First-principles data

Crystal & Symmetry & Case & Method & Remark & Result \\
\hline
the gas-phase ion-pair formation e⁻ + NOI → NI⁺ + O⁻ + e⁻ & - & - & ωB97M-V//ωB97X-D3(BJ) & not checked against measurements; spin-contaminated & thermochemical threshold energy at 0 K 13.79 eV \\
SrSn3 intermetallic & R-3m & r2SCAN structure & r²SCAN with spin–orbit coupling & - & product ρλ of resistivity and mean free path (constant mean free path, along a) 30.0 ×10⁻¹⁶ Ω m²; product ρλ of resistivity and mean free path (constant mean free path, along c) 27.9 ×10⁻¹⁶ Ω m²; product ρλ of resistivity and mean free path (constant mean free path, from the conductivity's mean over directions) 29.3 ×10⁻¹⁶ Ω m² \\
Br2 on unpassivated, bare Ir(111) & - & coverage 0.98 per nm², reacted: split into 2 × Br (on Ir), 1 Br-Br bond opened & vdW-DF2 & the same calculation in r2SCAN+rVV10 missed its lab check & reactive adsorption energy from the gas (negative if exothermic) -2.67 eV \\
the reaction MoO2Br2* → MoO2Br* + Br* on Mo(110) precovered with 10.7 Si per nm² & - & 1.12 nm² cell & harmonic transition-state theory on RPBE//rev-vdW-DF2 & no saddle, as the path falls straight to the products; may be too fast, as any rise to the separated fragments isn't counted & log10 of the reaction probability per collision from the gas (300 °C) -0.6 \\
freestanding (101)-oriented ZrO2 thin film 8 cation layers thick, cut from the ferroelectric orthorhombic Pca2_1 phase & - & polar axis c, with 3 × (O replaced by 2 F) on each face per 37 Å² cell & r²SCAN+rVV10 & not checked against measurements; it may have no barrier to the lower form; only metastable & spacing between cation layers 7 and 8 (counted from the polarization's positive face) 1.877 Å \\
zircon (ZrSiO4) & - & Sc-for-Zr substitution (Sc(Zr)), with the pure elements as reservoirs & hybrid DFT (HSE06) & a hybrid suits this metal reservoir poorly; not checked against measurements & formation energy with Fermi level in mid gap 0.81 eV; most stable charge with Fermi level in mid gap -1 e; formation energy with Fermi level at valence band top (charge +1) 2.85 eV; formation energy with Fermi level at valence band top (charge -1) 4.03 eV \\
an O vacancy near the interface of HfO2/SiO2 on Si(110) & - & 0.6 Å into the amorphous SiO2 from interface 2, the first interface of SiO2 with HfO2, at a site bonded to 2 Hf + 1 Si, Fermi level at the VBM of Si, against O2 molecules & DFT (r2SCAN) & one site in one model; not converged with the cell's size; not checked against measurements & formation energy (charge +2) 4.69 eV; formation energy (charge +1) 5.78 eV \\
hexafluorobutadiene adsorbed on Si(111), with one H on each top Si atom & - & coverage 0.87 per nm², intact & r²SCAN+rVV10 & not checked against measurements & adsorption energy (negative if bound) -0.30 eV \\
a-InGaZnO4 model prepared by cooling at 3 K/ps & - & Ga atom (neighbours O at 1.84, 1.85, 1.89 and 2.03 Å; nearest metal Ga at 2.73 Å; 1.61 Å from the defect) at an O vacancy (charge +1; the missing O was bonded to 1 In, 1 Ga and 1 Zn; nearest metals Ga at 1.6 Å, Zn at 1.8 Å, In at 2.0 Å, Zn at 3.4 Å and In at 3.4 Å) & LAK on r²SCAN geometries & not checked against measurements; a learned potential made the glass; the isotropic part lacks core polarization; this form is never the stable one in HSE06 & isotropic ⁶⁹Ga hyperfine coupling 618 MHz; principal ⁶⁹Ga hyperfine value (smallest in size) 592 MHz; principal ⁶⁹Ga hyperfine value (middle in size) 595 MHz; principal ⁶⁹Ga hyperfine value (largest in size) 667 MHz \\
amorphous SiO2 with 4.1 OH/nm² & - & reaction [CH3O3S]* + Ru(tmm)(CO)3 → [CH3O3S]Ru(tmm)(CO)2* + CO (Ru(tmm)(CO)3 = tricarbonyl(trimethylenemethane)ruthenium) at a full inhibitor layer of methanesulfonic acid (bound by MeSO3H + OH* → CH3SO3* + H2O; 3.4 per nm²), 1.45 nm² cell, gas at 10 Pa & transition-state theory on r²SCAN+rVV10 & not checked against measurements; from a constrained structure, not a true saddle; one patch of a glass that a learned potential made; the slab has a lower form; with estimated vibrations & log10 of the net rate per site in s⁻¹, ignoring competing reactions (150 °C) -23.0; log10 of the net rate per site in s⁻¹, ignoring competing reactions (250 °C) -18.9; log10 of the net rate per site in s⁻¹, ignoring competing reactions (350 °C) -16.1 \\
diamond-cubic germanium & Fd-3m & monovacancy (Va(Ge)), net spin 1 μB at charge -1 and 2 μB at charge -2, in a metastable form at charge -1 & hybrid DFT (HSE06) & the spin is unsure; less sure for a partly filled level; depends on the cell's size; such values missed their lab check & emission width at 0 K (electron capture at charge -1) 0.04 eV; emission width at 0 K (hole capture at charge -2) 0.04 eV \\
gaseous Nb(NH2)4 & - & name: tetraamidoniobium & ωB97M-V without VV10//ωB97X-D3(BJ) & - & dipole moment 0.00 D \\
amorphous HfO2 with 6.7 OH/nm² & - & reaction O-H* + HfCl4 → O-HfCl3* + HCl at a full inhibitor layer of pyrrole (bound by pyrrole + OH* → C4H4N* + H2O; 3.3 per nm²), less one molecule per cell,, 1.19 nm² cell, gas at 10 Pa & transition-state theory on r²SCAN+rVV10 & not checked against measurements; one patch of a glass that a learned potential made; with estimated vibrations & Arrhenius activation energy of the reaction from the adsorbed state (250 °C) 1.44 eV; log10 of the prefactor of the reaction from the adsorbed state in s⁻¹ (250 °C) 13.1; log10 of the rate constant of the reaction from the adsorbed state in s⁻¹ (250 °C) -0.8; log10 of the reverse rate constant in s⁻¹ (250 °C) 10.7; log10 of the reaction probability per collision (250 °C) 0.0 \\
a-Si3N4 surface bearing 4.3 NH2 groups and 4.3 NH groups per nm² & - & reaction Mo(CO)6 → Mo(CO)5* + CO at a full inhibitor layer of hexafluoroacetylacetone (enol) (bound by Hhfac + NH2* → C5HO2F6* + NH3; 1.7 per nm²), less one molecule per cell,, 1.16 nm² cell, gas at 10 Pa & transition-state theory on r²SCAN+rVV10 & not checked against measurements; its edge-sharing tetrahedra may be unusually reactive; one patch of a glass that a learned potential made; the slab has a lower form; with estimated vibrations & log10 of the net rate per site in s⁻¹, ignoring competing reactions (150 °C) -11.5; log10 of the net rate per site in s⁻¹, ignoring competing reactions (250 °C) -9.4; log10 of the net rate per site in s⁻¹, ignoring competing reactions (350 °C) -7.9 \\
pristine RuAl (110) facet & - & Cl atom (in Cl2Si; bonded to Si; one of 2 alike) of reacted SiHCl3 (split into Cl2Si (on Ru), H (on Ru) and Cl (on Al and Ru)), coverage 1.00 per nm² & RPBE ΔSCF on r²SCAN+rVV10 geometries & its lab check passed, but had no case like this; other products may be lower & core-level Cl 2p3/2 binding energy (from the Fermi level, calibrated to one measured line) 198.60 eV \\
monoclinic gallium oxide & - & C-H pair (C(O)–H(i)), charge -1, at a 3-fold site of O, Cs symmetry & DFT (r2SCAN) & - & bond length C-H (at the defect) 1.082 Å; net spin moment 0 μB \\